DFT results

## Ni3SeO5 in R3
rVV10 results
volume: 13.1 Å³ per atom

## Zn2Pt in P-3m1, trigonal
PBEsol results
volume: 14.4 Å³ per atom